First-principles data

Calculations on a Ga atom (bonded to 4 O; 3.90 Å from the defect) at interstitial H (charge +1; as a hydroxyl; nearest metals Zn at 2.3 Å, Ga at 2.4 Å, Ga at 2.9 Å, Zn at 3.0 Å and Ga at 3.1 Å) in amorphous Ga-Zn-O with Ga:Zn = 2:1 with HSE06 on r2SCAN geometries (remark: such values missed their lab check; a learned potential made the glass; includes a lasting rearrangement of the glass) yield a ⁷¹Ga quadrupole coupling constant (C_Q) of 23.2 MHz.
With r2SCAN, we obtain for a Ga atom (with a share of the trapped electrons; neighbours O at 1.90, 1.94 and 1.96 Å; nearest metal Ga at 2.45 Å; 2.54 Å from the defect) at interstitial H (charge -1; as a hydroxyl; nearest metals Ga at 2.4 Å, Ga at 2.5 Å, Ga at 2.7 Å, Ga at 2.9 Å and Ga at 3.2 Å) in Ga2O3 in the amorphous phase (remark: such values missed their lab check; a learned potential made the glass; metals trap two of the electrons; includes a lasting rearrangement of the glass) a ⁷¹Ga quadrupole coupling constant (C_Q) of -23.5 MHz and an EFG asymmetry parameter η of 0.84.
With r2SCAN, we obtain for a Ga atom (bonded to 4 O; 3.93 Å from the defect) at an O vacancy with one H 3.4 Å away (charge -1; as H on metal; the missing O was bonded to 3 In and 1 Ga; the metals nearest to the vacant site are In at 1.5 Å, In at 2.0 Å, Ga at 2.2 Å, In at 3.3 Å and Ga at 3.6 Å) in amorphous In-Ga-O with In:Ga = 1:1 (remark: such values missed their lab check; a learned potential made the glass; metals trap two of the electrons, and in HSE06 such forms are almost never as stable as charge +1) a ⁷¹Ga quadrupole coupling constant (C_Q) of -10.9 MHz and an EFG asymmetry parameter η of 0.23.
Calculations on a Ga atom (with a share of the trapped electrons; neighbours O at 1.87, 1.88 and 1.93 Å; nearest metal Zn at 2.46 Å; 1.42 Å from the defect) at an O vacancy (charge 0; the missing O was bonded to 1 In, 1 Ga and 1 Zn; nearest metals Ga at 1.4 Å, Zn at 1.6 Å, In at 2.1 Å, Zn at 3.3 Å and Zn at 3.4 Å) in amorphous In-Ga-Zn oxide (In:Ga:Zn = 5:1:3) with LAK on r2SCAN geometries (remark: such values missed their lab check; a learned potential made the glass) yield a ⁷¹Ga quadrupole coupling constant (C_Q) of 16.7 MHz and an EFG asymmetry parameter η of 0.80.